Computed values

* a-SiO2 with OH coverage of 4.1 nm⁻², Al atom (in C4H10Al; bonded to 2 C, and to O of the surface) of reacted AlEt3 (split into C4H10Al (on O) and C2H5 (on Si)), surface concentration Γ = 0.69 nm⁻²: HSE06 ΔSCF on r2SCAN+rVV10 geometries (remark: not checked against measurements; one small patch, and a learned potential made the glass; the surface is metastable, as it has a lower form; other products may be lower) core-level Al 2p3/2 binding-energy shift (relative to Al bonded to 3 C in gaseous AlEt3) 0.42 eV
* gas-phase reaction CF3 → CF2 + F: ωB97M-V//PBE0-D3(BJ) bond dissociation enthalpy at 298 K 344.9 kJ/mol, Gibbs energy of reaction at 298 K and 1 bar 305 kJ/mol, Gibbs energy of reaction at 500 K and 1 bar 277 kJ/mol, Gibbs energy of reaction at 700 K and 1 bar 249 kJ/mol